formula & symmetry & case & theory & electron-phonon resistivity at 300 K [uOhm cm] \\
\hline
RhZnSn & F-43m & on the lattice of AgZnSn & r²SCAN & 17 \\